Simulation summary

Q: What does r2SCAN ΔSCF on r2SCAN+rVV10 geometries give for an F atom (in BF2; bonded to B) of reacted BF3 (split into BF2 (on Hf and O) and F (on Hf)) on bare monoclinic HfO2(001) (coverage 0.95 per nm²) (remark: its lab check passed, but had no case like this; the surface is metastable, as it has a lower form; other products may be lower)?
A: The F 1s BE (vs. E_vac of the adsorbate-free surface, one-point calibration to experiment) is 691.26 eV.

Task: estimate the HSE06 ΔSCF on r2SCAN+rVV10 geometries result for a surface F atom (bonded to Al; 0.1 Å below the adsorbate-free surface's top heavy atom; one of 2 alike) beside intact adsorbed CO on AlN(0001) with 0.75 F per top-layer Al atom (adsorbate coverage of 1.00 per nm²) (remark: its lab check passed, but had no case like this; the slab has an unscreened polarization field; the slab's own field lowers the top's lines by roughly 0.55 eV against the substrate's; a bond of the surface opens).
Answer: F 1s BE (vs. E_vac of the adsorbate-free surface, one-point calibration to experiment) 690.47 eV